Calculated properties

amorphous In-Ga-Zn oxide (In:Ga:Zn = 3:1:2), O atom (bonded to 3 In and 1 Zn; 2.94 Å from the defect) at an O vacancy holding one H (charge -1; as H on metal; the missing O was bonded to 1 In and 3 Zn; nearest metals Zn at 1.7 Å, Zn at 1.9 Å, In at 2.0 Å, Zn at 2.1 Å and Zn at 3.3 Å) by LAK on r²SCAN geometries (remark: such values missed their lab check; a learned potential made the glass; it may ionize in a larger cell; metals trap two of the electrons, and in HSE06 such forms are almost never as stable as charge +1) -> ¹⁷O quadrupolar coupling constant C_Q 2.41 MHz
aluminum nitride (AlN), Ga–vacancy complex (Ga_Al–V_Al), N↑ − N↓ equivalent to 1 μB at q = -2 and 0 μB at q = -3, higher-lying local minimum at q = -2 by DFT-HSE06 -> (2-/3-) level relative to the valence band maximum 2.84 eV, (2-/3-) level's depth below the conduction band minimum 2.75 eV
Si₀.₅Ge₀.₅(100)-p(2×2) (clean, asymmetric-dimer model), surface Si atom (bonded to 2 Si and Ge, and to O of the adsorbate; 0.6 Å below the adsorbate-free surface's top heavy atom) beside intact adsorbed acetylacetone (enol), surface coverage 0.82 nm⁻² by r²SCAN+rVV10 (remark: one random arrangement of the alloy) -> shortest Si–Si bond length 2.35 Å, maximum bond distance r_max(Si–Si) 2.37 Å, Si–Ge bond length 2.42 Å, Si–O bond length to the adsorbate 1.69 Å
monoclinic P21/c phase of ZrO₂ with 6.25 cat.% Sc, a compensating O-vacancy site fraction of 1.56% and an uncompensated one of 3.12%, zero pressure, one Zr₃₀Sc₂O₆₁ SQS by DFT-r2SCAN (remark: not checked against measurements) -> ΔE vs. Pca2_1 -42.0 meV per formula unit
α-quartz SiO₂(0001) with a geminal silanol density of 9.7 nm⁻², C atom (in C8H25N4Zr; bonded to 3 H and N; one of 8 alike) of reacted Zr(NMe2)4 (turned into C8H25N4Zr (with H from the slab, on O)), surface coverage 0.70 nm⁻² by PBEsol ΔSCF on r²SCAN+rVV10 geometries (remark: not checked against measurements; other products may be lower) -> shift in C 1s binding energy from C bonded to 3 H and N in gas-phase Zr(NMe2)4 (mean over 8 atoms) -0.24 eV
the aqueous oxidation of the Si-C bond of SiF3-CH2SiH3 (a cluster model of SiC or SiCO) by peracetic acid, 3 further explicit waters, etchant at 1 mol/L, multistep oxidation by ωB97M-V/SMD//B3LYP-D4 (remark: this method missed its lab check) -> electronic energy of the pre-reaction complex with respect to the separated reactants -27.9 kJ mol⁻¹, electronic energy of the first transition state relative to the separated reactants (2 Si-O bonds form and H transfer) 14.6 kJ/mol, adduct-intermediate electronic energy measured from the reactants at infinite separation -23.7 kJ mol⁻¹, electronic energy of the product complex relative to the isolated reactants -356.7 kJ mol⁻¹
CH3N(CH3)CH2CH2N(CH2)CH2 adsorbed on Co/Si-terminated CoSi2(110) by optB88-vdW//rev-vdW-DF2 (remark: the same calculation in rev-vdW-DF2 missed its lab check) -> formation energy relative to CH₄(g), NH₃(g) and H₂(g) 4.86 eV
H₂O on Ir(100) by rev-vdW-DF2 (remark: this method missed its lab check) -> surface binding energy of the adsorbate, Eb (negative if bound) -0.56 eV
Ge(110), with one H on each top Ge atom, after adsorbing 26.5 O per nm², removal of one surface atom as GeO(g), 1.36 nm² cell by HSE06//r²SCAN+rVV10 (remark: not checked against measurements; a rebuilt layer, which a real surface needn't reach; an upper bound) -> removal energy at the easiest site found, with any ligands taken from the surface 2.17 eV
bare Al(111) surface, ordered monolayer of the carboxylic acid C12H24O2 (R-COOH → RCOO* + ½ H2, R = undecyl), areal density 4.84 nm⁻², 1-molecule supercell by optB88-vdW on rev-vdW-DF2 geometries (remark: not checked against measurements; a thicker slab binds a little more weakly) -> reaction energy per molecule relative to the uncoated surface and gas-phase molecules (negative = favorable) -3.12 eV
4H-silicon carbide (P6₃mc, no. 186), As–vacancy complex (As_Si–V_Si), hk configuration on the Si sublattice, M = 3 μB (q = 0) and 2 μB (q = -1), metastable geometry in the -1 charge state by DFT-r2SCAN (remark: the same atoms are lower as another defect; the spin is unsure; such values missed their lab check) -> relaxation energy in charge state 0, from the equilibrium geometry of charge state -1 0.27 eV, Huang–Rhys factor in charge state 0, starting from the geometry of charge state -1 4.2, ħΩ (charge 0, 0/-1 configuration coordinate) 53 meV, relaxation energy in charge state -1, from the equilibrium geometry of charge state 0 0.25 eV, Huang–Rhys factor in charge state -1, starting from the geometry of charge state 0 3.9, ħΩ (charge -1, 0/-1 configuration coordinate) 53 meV
C (Fd-3m), Mg on C's site next to Sn on C's site, charge +2, spin 1, about C3v symmetry, nucleus: C with 3 C at 1.49 to 1.62 Å, 1 Mg at 1.87 Å and 1 Sn at 2.29 Å, 3.1 Å from the atom with the most spin, mean of 3 alike by DFT-HSE06 (remark: probably depends on the cell's size) -> carbon-13 contact hyperfine coupling 21.0 MHz, anisotropic ¹³C HFC A_aniso (A∥ = A_iso + 2A_aniso) 10.1 MHz, spin-up minus spin-down electron count in the atom's Voronoi cell 0.164 electrons, l = 0 projected spin population in the atom's PAW sphere 0.009 electrons, spin-up minus spin-down p occupation in the atom's PAW sphere 0.110 electrons
monoclinic ZrO2 (P21/c), Ge on Zr's site next to N on O's site, charge 0, spin 1/2, on the O site with 3 Zr at a mean 2.09 Å, about C1 symmetry, nucleus: Zr with 6 O at 2.05 to 2.31 Å and 1 N at 2.25 Å, 2.25 Å from the atom with the most spin by PBEsol on HSE06 geometries (remark: this charge is never the stable one; the isotropic part is numerically unsure by about 3 MHz; the isotropic part lacks core polarization) -> ⁹¹Zr Fermi contact term A_iso 12.1 MHz
antipolar orthorhombic (Pbca) HfO2 with Sn on 6.25% of the cation sites, clamped to the polar phase's (111) plane at 0% biaxial strain, in its own lowest orientation, one quasi-random Hf30Sn2O64 cell by HSE06 on r²SCAN+rVV10 geometries (remark: not checked against measurements) -> top of the occupied states relative to that of the polar orthorhombic Pca2_1 film, anion-aligned -0.11 eV, CBM relative to the polar Pca21 film's CBM, anion-aligned -0.07 eV
SiO2 on 4H-SiC(11-20), C atom (bonded to 4 Si at 1.81 to 1.91 Å; bonded to the added Si; 2.3 Å into the 4H-SiC from the interface) at Si on C's site (charge +2; 2.6 Å into the 4H-SiC from the interface) in a stack by PBEsol ΔSCF on HSE06 geometries (remark: atoms' shifts narrowly missed their lab check; one small model of the interface; includes a wider rearrangement of the stack; atoms move off their sites) -> final-state (FS) part of the carbon 1s photoemission line shift from the interior average of the 4H-SiC in the absence of the defect -0.03 eV
hydroxylated α-Al₂O₃(0001) surface (15.3 bridging OH nm⁻²), reaction O-H* + Ni(iPr-amd)2 → O-Ni(iPr-amd)* + HiPr-amd (first ligand exchange; iPr-amd = N,N'-diisopropylacetamidinato), surface supercell of 1.37 nm² by transition-state theory on ωB97M-V//r²SCAN+rVV10 (remark: r2SCAN+rVV10 missed its lab check on barriers; a higher saddle may lie on the way; a spin crossing wasn't calculated; crowded by its periodic images; the products lie above the transition state) -> log10 k (s⁻¹) for barrier crossing from the adsorbed state, 100 °C 8.1, log10 k (s⁻¹) for barrier crossing from the adsorbed state, 200 °C 9.2, log10 k (s⁻¹) for barrier crossing from the adsorbed state, 300 °C 9.9, log10 k (s⁻¹) for barrier crossing from the adsorbed state, 400 °C 10.4
single H atom adsorbed on monolayer 1T-SnS₂ by r²SCAN+rVV10 (remark: may depend on the cell and k-mesh) -> nearest-neighbor S distance at the lowest-energy site 1.35 Å, vertical distance above the outermost atom of the clean surface, at the minimum-energy site 1.03 Å, Bader charge at the preferred adsorption site 0.06 e, absolute Hirshfeld spin moment of the adatom at its most stable site 0.00 Bohr magnetons
orthorhombic antimony selenide (Pnma, no. 62), Cu interstitial defect (Cuᵢ), at the chemical-potential limit giving the lowest formation energy, Δμ(Cu) = -0.02 eV (elemental reference) by r²SCAN+rVV10 with HSE06 band edges (remark: a lower state may be missing; not checked against measurements) -> charge-state +3 formation energy (EF at the VB maximum) -0.67 eV, charge-state +2 formation energy (EF at the VB maximum) -0.30 eV, charge-state +1 formation energy (EF at the VB maximum) -0.50 eV, charge-state -1 formation energy (EF at the VB maximum) 1.78 eV, formation energy with the Fermi level at midgap 0.20 eV
amorphous In-Zn oxide (In:Zn = 1:3), Zn atom (bonded to 4 O; 2.52 Å from the defect) at an O vacancy (charge +2; the missing O was bonded to 1 In and 3 Zn; nearest metals Zn at 2.4 Å, In at 2.4 Å, Zn at 2.5 Å, Zn at 2.7 Å and Zn at 2.9 Å) by DFT-r2SCAN (remark: such values missed their lab check; a learned potential made the glass) -> ⁶⁷Zn C_Q 26.4 MHz, quadrupolar asymmetry parameter ηQ 0.81
adsorbed TaBr₅ on Al-terminated Al₃Ta(110) carrying 17.9 pre-adsorbed Ta per nm², A = 1.4 nm² by RPBE//rev-vdW-DF2 (remark: the same calculation in rev-vdW-DF2 missed its lab check on clean surfaces; an adsorbed state may be short-lived; it may split as it lands) -> surface binding energy of the adsorbate, Eb (negative if bound) -5.15 eV, change in adsorbate binding energy from the clean surface (positive = weakened, negative = strengthened) -4.22 eV
amorphous In-Zn oxide (In:Zn = 1:5), Zn atom (bonded to 4 O; 3.97 Å from the defect) at interstitial H (charge -1; as H on metal; nearest metals Zn at 1.6 Å, Zn at 1.7 Å, Zn at 2.4 Å, Zn at 2.5 Å and In at 3.1 Å) by LAK on r²SCAN geometries (remark: such values missed their lab check; a learned potential made the glass; usually not the lowest form at this charge; the sign means little, as η is near 1) -> ⁶⁷Zn C_Q -25.6 MHz
bixbyite In2O3 (Ia-3), Mo on In's site next to a vacancy of In, charge +1, spin 1/2, on the In site with 6 O at a mean 2.18 Å and the In site with 6 O at a mean 2.19 Å, about C1 symmetry, nucleus: Mo with 6 O at 1.75 to 2.20 Å, part of the defect, 5.45 Å from the atom with the most spin by PBEsol on HSE06 geometries (remark: not checked against measurements; this charge is never the stable one) -> ⁹⁵Mo quadrupolar coupling constant CQ -6.61 MHz
pre-reactive complex for gas-phase ligand exchange between RuF₅ and SiH₃N(CH₃)₂ to give Ru(N(CH₃)₂)F₄ and SiH₃F, quartet state by PBE0-D3(BJ)//ωB97X-D3(BJ) (remark: not checked against measurements) -> relative enthalpy at 298 K (vs. separated reactants) -212.8 kJ mol⁻¹
splitting of surface-bound AlH(CH₃)₂ into surface-bound Al(CH₃)₂ and H on the Al/Ir-terminated (110) face of IrAl already carrying 7.8 adsorbed chlorine atoms per square nanometer, A = 1.02 nm² by RPBE//rev-vdW-DF2 (remark: the saddle has no imaginary mode on a rigid slab; the layer rearranges into a higher form than its reference, and a lower one may exist; the clean surface was searched harder than the layer; the saddle is mainly another motion than the bond's breaking; it binds differently on the clean surface; the clean surface's value is doubtful) -> ΔETS relative to the clean surface (gas-phase reference for both) 1.36 eV